First-principles data

We ran r2SCAN+rVV10 on a single S adatom on Ag(100) and found that its nearest-neighbour distance to Ag at the saddle point for the most facile hop is 2.36 Å, its vertical distance above the clean surface's outermost atom at the saddle of the minimum-barrier hop is 1.76 Å, its Bader charge at the saddle point for the most favorable hop is -0.63 e and its unsigned Hirshfeld spin moment of the adatom in the transition state for the easiest hop is 0.00 Bohr magnetons.